DFT results

* gaseous FeBr2(CO)⁺, sextet, cation of: dibromo(carbonyl)iron: ωB97X-D3(BJ) Fe-Br distance (center to ligand) 2.200 Å, Fe-C distance 2.222 Å, Br-Fe-Br angle 130 degrees, Br-Fe-C angle 115 degrees